With LC-ωPBE-D3(BJ)/SMD//B3LYP-D4, we obtain for the aqueous oxidation of the Si-Sn bond of SiH2(OH)-SnH3 (a cluster model of SiGeSn) by HO2⁻ (3 further explicit waters, etchant at 1 mol/L, multistep oxidation) (remark: this method missed its lab check) a Gibbs energy change ΔG for forming the prereaction complex from the separated reactants at 25 °C of -13.2 kJ mol⁻¹, a ΔG of TS1 for Si-O bond formation at 25 °C with respect to the separate reactants of 24.1 kJ mol⁻¹, a ΔG for forming the first intermediate, an adduct, from the separate reactants at 25 °C of -0.1 kJ mol⁻¹, a ΔG of TS2 vs. separated reactants (Si–Sn cleavage, 25 °C) of 19.7 kJ mol⁻¹, a second-intermediate free energy referenced to the free reactants (bond broken, entering group bonded to the centre, 25 °C) of -23.8 kJ mol⁻¹ and a Gibbs energy of the third transition state relative to the separated reactants (Sn-O forms and O-O breaks, 25 °C) of 31.7 kJ/mol.
With r2SCAN-D4/SMD//B3LYP-D4, we obtain for the aqueous cleavage of the Si-O bond of Si(NH2)3-OSiH3 (a cluster model of silicon oxynitride) by F⁻ (3 further explicit waters, etchant at 1 mol/L, associative path) (remark: this method missed its lab check) a Gibbs energy change ΔG for forming the prereaction complex from the separated reactants at 25 °C of 27.7 kJ mol⁻¹, a ΔG of TS1 for Si-F bond formation at 25 °C with respect to the separate reactants of 47.7 kJ mol⁻¹, a G$_{rel}$ of the intermediate (adduct, 25 °C, separated reactants as reference) of 22.8 kJ mol⁻¹, a ΔG of TS2 vs. separated reactants (Si–O cleavage, 25 °C) of 60.5 kJ mol⁻¹ and a ΔG of the product complex vs. separated reactants (25 °C) of -2.8 kJ mol⁻¹.